Calculated properties

## Sr2MoO5 (#33)
r2SCAN meta-GGA results
ρ: 5.28 g/cm³
decomposition energy (negative if stable): 3 meV/atom
E_coh per atom: 5.76 eV atom⁻¹